DFT results

| compound | space group | case | functional | m_In at the TS [μB] | relaxation volume at the saddle point [Å3] | minimum In-Hf distance at the transition state [Å] |
|---|---|---|---|---|---|---|
| Hf (hafnium metal) | P63/mmc | indium diffusion by exchange with a vacancy, occupying the Hf lattice site, associated with a missing Hf atom | r2SCAN | 0 | -6.4 | 2.91 |